HSE06 predicts that a neutral Ti vacancy (V_{Ti}) (6-fold site) in Ti7Al6 [R-3m, no. 166] (52-atom cell, Al-rich) (remark: doubtful: it includes the strain energy of another functional's geometry) has a ΔE_f of 0.80 eV.
r2SCAN gives a Fe dopant on an In site (Fe_{In}) (next to 2 P and 2 Sb) in In4P3Sb [Pmm2, no. 25] (1 in 16) a total spin moment per cell of 3 Bohr magnetons and a largest local magnetic moment (spin contribution) of 2.977 Bohr magnetons.
DD-r²SCANH gives a Cd dopant on a Sc site (Cd_{Sc}) in ScBiO4 [Cmmm, no. 65] (1 in 4) a calculated largest E_g near the Fermi energy of 0.951 eV, a calculated occupied-unoccupied gap of 0.000 eV, a total spin moment per cell of 1 Bohr magnetons and a largest local magnetic moment (spin contribution) of 0.178 Bohr magnetons.
LDA predicts that a neutral Pd vacancy in PdCuGaO4 [Imma] (28-atom cell) has a total spin moment per cell of 3.979 Bohr magnetons and a largest local magnetic moment (spin contribution) of 0.491 Bohr magnetons.
r2SCAN predicts that V8Ga2PbSi [I4/mmm, no. 139] has a calculated electronic band gap of 0.00 eV.
HISS predicts that the (100) surface plane of Ti2RuB2 [P4/mbm, no. 127] (11.6 Å film) has a calculated electronic band gap of 0.00 eV.
MACE-MPA-0 (machine-learned potential) predicts that In substituting for Ga (12-fold site) in IrGa2 [P-62m] (1 in 18) has an energy of substitution of 0.98 eV.
HSE06 predicts that the (100) surface plane of Mo4Cr3 [I4/mmm, no. 139] (4.5 Å film) has a calculated electronic band gap of 0.00 eV.